DFT results

| Compound | Symmetry | Method | Result |
|---|---|---|---|
| Hf2MoO4(PO4)2 | No. 60 | DFT (r2SCAN) | me* (DOS) 7.9 m_e; effective conduction band density of states (300 K) 5.6e+20 cm^-3; ΔE to next CB 0.00 eV; hole mass 13 m_e; m*_DOS,h 9.5 m_e; NV (300 K) 7.4e+20 cm^-3 |
| Lu15YO24 | No. 5 | DFT (r2SCAN) | me* (DOS) 0.45 m_e; effective conduction band density of states (300 K) 7.6e+18 cm^-3; ΔE to next CB 0.89 eV; hole mass 3.9 m_e; m*_DOS,h 4.7 m_e; NV (300 K) 2.5e+20 cm^-3 |
| KAg2PS4 | No. 121 | DFT (r2SCAN) | me* (DOS) 0.27 m_e; effective conduction band density of states (300 K) 3.4e+18 cm^-3; ΔE to next CB 1.75 eV; hole mass 0.61 m_e; m*_DOS,h 0.59 m_e; NV (300 K) 1.1e+19 cm^-3 |
| NpIBr6 | No. 12 | r2SCAN+rVV10 | me* (DOS) 28 m_e; effective conduction band density of states (300 K) 3.8e+21 cm^-3; energy separation to the next conduction band of the same spin 0.00 eV; hole mass 7.1 m_e; m*_DOS,h 9.6 m_e; NV (300 K) 7.4e+20 cm^-3 |
| C20H36Sn2 | No. 2 | r2SCAN+rVV10 | me* (DOS) 0.82 m_e; effective conduction band density of states (300 K) 1.9e+19 cm^-3; ΔE to next CB 0.84 eV; hole mass 4.9 m_e; m*_DOS,h 5.0 m_e; NV (300 K) 2.8e+20 cm^-3 |
| ZnCrAs2O7 | No. 14 | r2SCAN+U | me* (DOS) 0.39 m_e; effective conduction band density of states (300 K) 6e+18 cm^-3; energy separation to the next conduction band of the same spin 1.41 eV; hole mass 20 m_e; m*_DOS,h 14 m_e; NV (300 K) 1.4e+21 cm^-3 |
| KNaMgH4 | No. 63 | DFT (r2SCAN) | me* (DOS) 0.99 m_e; effective conduction band density of states (300 K) 2.5e+19 cm^-3; ΔE to next CB 0.00 eV; hole mass 1.5 m_e; m*_DOS,h 4.9 m_e; NV (300 K) 2.8e+20 cm^-3 |
| LiMg4Ru2H13 | P63/mmc | DFT (r2SCAN) | me* (DOS) 2.0 m_e; effective conduction band density of states (300 K) 7.2e+19 cm^-3; ΔE to next CB 0.00 eV; hole mass 15 m_e; m*_DOS,h 18 m_e; NV (300 K) 1.9e+21 cm^-3 |